Calculated properties

Calculations on TiNbSe4 (P2/m, no. 10) (+2% biaxial strain parallel to (001)) with HSE06+D3(BJ) yield a wavenumber of the lowest-lying optical phonon at the Brillouin zone centre (negative if imaginary) of 114.7 cm⁻¹.

With PET-OMat-S+D3(BJ) (machine-learned potential), we obtain for NaCaP (F-43m) a wavenumber of the lowest-lying optical phonon at the Brillouin zone centre (negative if imaginary) of 204.9 cm⁻¹.

With PBEsol, we obtain for Ga2SSe2 (I4_1md, no. 109) a wavenumber of the lowest-lying optical phonon at the Brillouin zone centre (negative if imaginary) of 53.99 cm⁻¹, a mean high-frequency relative permittivity of 5.812, an isotropic average of the lattice thermal conductivity tensor at room temperature of 2.022 W m-1 K-1, a κL (⊥ c, 300 K) of 2.152 W m-1 K-1, a κL,c(300 K) of 1.760 W m-1 K-1 and an average lattice thermal conductivity of the isotopically pure crystal at room temperature of 2.037 W m-1 K-1.

Calculations on La2PdTe (R-3m, no. 166) with PBEsol yield a wavenumber of the lowest-lying optical phonon at the Brillouin zone centre (negative if imaginary) of 69.34 cm⁻¹.